Calculated properties

Within r2SCAN+rVV10, ZnO in the NaCl (B1) structure containing 16.7% cadmium on the metal sites (stress-free, one quasi-random Zn40Cd8O48 cell) is found to have a Q_Bader(Zn), mean of 1.33 e, a Q_Bader(Cd), mean of 1.26 e and a Q_Bader(O), mean of -1.32 e. An O atom (bonded to 3 Ga; 3.63 Å from the defect) at an O vacancy holding one H (charge -1; as H on metal; the missing O was bonded to 3 Ga; nearest metals Ga at 1.8 Å, Ga at 1.9 Å, Ga at 2.4 Å, Ga at 3.3 Å and Ga at 3.6 Å) in Ga2O3 in the amorphous state was studied in HSE06 on r2SCAN geometries (remark: such values missed their lab check; a learned potential made the glass; metals trap two of the electrons, and in HSE06 such forms are almost never as stable as charge +1), where its C_Q(¹⁷O) equals 7.21 MHz. Within r2SCAN meta-GGA, a S atom occupying a Si lattice site in 4H-CSi (on the quasi-cubic site of Si, net spin 0 μB at charge +2 and 1 μB at charge +1) (remark: the same atoms are lower as another defect; such values missed their lab check) is found to have a lattice relaxation energy in charge state +2, starting from the relaxed structure of charge state +1 of 1.15 eV, a Huang–Rhys factor S for relaxation in charge state +2 from the geometry of charge state +1 of 16, an accepting-mode phonon energy ħΩ for charge state +2, along the +2/+1 configuration coordinate of 70 meV and an accepting-mode phonon energy ħΩ for charge state +1, along the +2/+1 configuration coordinate of 47 meV. Within r2SCAN+rVV10, one Ru atom adsorbed on suspended graphene with an SW(55-77) defect (where it lands) (remark: this method missed its lab check) is found to have a distance from the sheet's mid-plane of 1.17 Å. a substrate-free Hf0.5Zr0.5O2 film 8 cation layers thick, cut parallel to the (110) plane of the monoclinic P21/c crystal (Hf and Zr in alternate planes, with 1 × (O replaced by 2 F) on each face per 38 Å² cell) was studied in r2SCAN+rVV10 (remark: not checked against measurements), where its mean bond length of F bound to 1 cation (at the face with the lower vacuum level) equals 1.91 Å, its mean Bader charge of F bound to 1 cation (at the face with the lower vacuum level) equals -0.70 e, its avg. F bond length (F CN = 2, lower-E_vac side) equals 2.15 Å, its Bader charge averaged over F sites bound to 2 cations on the face of lower vacuum level equals -0.78 e, its avg. O bond length (O CN = 3, lower-E_vac side) equals 2.09 Å and its Bader charge averaged over O sites bound to 3 cations on the face of lower vacuum level equals -1.29 e. Within HSE06 on r2SCAN+rVV10 geometries, tetragonal HfO2 in P42/nmc with Gd at 3.12% and Sc at 3.12% of the cation sites and O vacancies at 1.56% of the O sites for charge neutrality (stress-free, one quasi-random Hf30GdScO63 cell) (remark: the same calculation in r2SCAN+rVV10 missed its lab check; the tetragonal cell is distorted, and is tetragonal only on average) is found to have a relative energy (polar Pca2_1 phase = 0) of 33.6 meV per formula unit. F_O in a-InGaZnO4 (charge -1, as a fluoride ion, with two electrons trapped near it, with F bonded to Zn at 1.96 Å, Ga at 2.06 Å) was studied in r2SCAN meta-GGA (remark: a learned potential made the glass; the ion has left its site, so it's more like an interstitial near a neutral vacancy), where its highest harmonic LVM wavenumber of the defect in a rigid host equals 382 cm-1 and its QTAIM charge of that F atom equals -0.81 e. The reaction MoOCl4 → MoOCl3* + Cl* at a full inhibitor layer of butylphosphonic acid (bound by BuPO3H2 → PC4H10O3* + ½ H2; 5.6 per nm²), less one molecule per cell, on clean (100)-oriented TiN surface (1.78 nm² cell) was studied in rev-vdW-DF2//r2SCAN+rVV10 (remark: not checked against measurements; a product has no bond to the surface, and might desorb), where its energy change of reaction from isolated reactants to adsorbed products equals -1.56 eV. an isolated pair of neutral B and Ne atoms (lowest electronic state found, relative to the separate atoms) was studied in scalar-relativistic r2SCAN (remark: not checked against measurements), where its interatomic potential energy U(r) at r = 0.05 Å equals 10370.5 eV, its interatomic potential energy U(r) at r = 0.07 Å equals 6648.7 eV, its interatomic potential energy U(r) at r = 0.1 Å equals 3992.2 eV, its interatomic potential energy U(r) at r = 0.125 Å equals 2815.0 eV, its interatomic potential energy U(r) at r = 0.15 Å equals 2069.7 eV and its interatomic potential energy U(r) at r = 0.2 Å equals 1223.0 eV. an individual Cu adatom on the (2×1) reconstruction of Si(100) with all dimer atoms singly Cl-terminated was studied in r2SCAN+rVV10 (remark: the adatom is metastable, as it's lower once it enters or rearranges the surface; may depend on the cell and k-mesh), where its distance to the closest Cl atom at the energetically most favorable site equals 2.25 Å, its perpendicular height over the clean surface's highest atom, in the most favorable site equals -0.88 Å, its Bader charge in the most favourable adsorption site equals 0.37 e and its size of the adatom's Hirshfeld spin moment at its lowest-energy binding site equals 0.00 μB. Within r2SCAN molecular dynamics, one impact of a neutral 25 eV Cl atom on bare monoclinic HfO2(-111) (incident along the normal, on a line that passes 0.80 Å from O 1.2 Å below the top and 1.59 Å from Hf 1.2 Å below the top, slab at 0 K, depths below the host's highest atom, negative above it) (remark: one trajectory, not a mean) is found to have a substrate kinetic energy E_k at 31.2 fs of 5.12 eV, a substrate kinetic energy E_k at 40.4 fs of 12.28 eV, a substrate kinetic energy E_k at 90.2 fs of 10.57 eV, a substrate kinetic energy E_k at 116.6 fs of 9.07 eV, a substrate kinetic energy E_k at 140.2 fs of 9.77 eV and a substrate kinetic energy E_k at 203.8 fs of 9.73 eV. gaseous NbO2F (name: fluorodioxoniobium) was studied in binary-encounter-Bethe (BEB) theory on Hartree-Fock orbitals with an ωB97M-V threshold (remark: not checked against measurements; Hartree-Fock's electronic state may differ from DFT's), where its total electron ionization cross section at 100 eV equals 7.47 Å², its total electron ionization cross section at 200 eV equals 6.61 Å², its total electron ionization cross section at 500 eV equals 4.23 Å² and its total electron ionization cross section at 1000 eV equals 2.66 Å². cubic Ge (Fd-3m, #227) (in shear on (111) along [-1-12], other stresses relaxed) was studied in r2SCAN meta-GGA, where its strain perpendicular to the slip plane at a shear strain of 21% equals 1.9 %. A vanadium atom occupying a B lattice site in cubic BN (in its lowest form at each charge) was studied in DD-r2SCAN (remark: not checked against measurements), where its trap level E_t − E_v (0/+1) equals 2.16 eV, its ∂(ε(+1/0) − E_VBM)/∂P equals 5 meV/GPa and its pressure coefficient of the energy separation from the (+1/0) level up to the CBM equals -1 meV/GPa. Within optB86b-vdW, an AbA-BcB-stacked parallel H-MoTe2 bilayer (at -1% biaxial strain, sites lettered from the bottom, anions in capitals) (remark: not checked against measurements; sensitive to the choice of valence shells) is found to have a vertical distance between the nearest atomic planes of adjacent layers of 3.471 Å. Within rev-vdW-DF2, an ordered monolayer of the sulfonic acid C18H38O3S (R-SO3H → RSO3* + H*, R = octadecyl, H* on a surface anion) on bare (0001)-oriented α-Al2O3 substrate (5.11 molecules per nm², 1 per cell) (remark: this kind of calculation missed its lab check; such changes were mostly too negative) is found to have a work function shift relative to the uncoated surface, from the vacuum potential step in the absence of band bending of -2.03 eV.